Compound, Method, Remark, Static dielectric constant ε0
non-crystalline Zr₀.₈₆Al₀.₁₄O₁.₉₃, DFT (r2SCAN), a learned potential made the glass, 21.1